## CuAu-type copper gallium selenide, Ga-site Zn, 1 of 8 replaced
DFT-r2SCAN results
substitution energy E_sub: 0.0 eV

## monoclinic In3Ga3P2As4 [P2], P-site C, 1 of 4 replaced
PET-MAD-S 1.6 (machine-learned potential) results
substitution energy E_sub: 2.9 eV

## C40 CrSi2 [P6222], Re substituting for Cr, 1 in 9
DFT-PBEsol results
substitution energy E_sub: 0.8 eV

## WMoS3Te [P3m1], P substituting for S (site 3 of 3), 1 in 12
DFT-r2SCAN results
remark: doubtful: it includes the strain energy of another functional's geometry
substitution energy E_sub: 1.6 eV

## corderoite (Hg3S2Cl2), S-site Se, 1 of 8 replaced
DFT-PBE results
substitution energy E_sub: -0.1 eV

## Al2PAs [R3m], Ge substituting for Al (next to 3 As and 1 P), under +0.5% of biaxial strain in the (0001) plane ({111} on the underlying cubic axes), 1 in 14
DFT (LDA) results
remark: doubtful: it includes the strain energy of another functional's geometry
substitution energy E_sub: 1.9 eV

## orthorhombic TiNbAl6 [Cmmm], Nb-site Mo, 1 of 4 replaced
SevenNet-l3i5 (machine-learned potential) results
substitution energy E_sub: 0.2 eV

## trigonal ordered WS1.75Te0.25 [P3m1], S-site P (site 2 of 7), 1 of 21 replaced
DFT (LDA) results
remark: doubtful: it includes the strain energy of another functional's geometry
substitution energy E_sub: 1.6 eV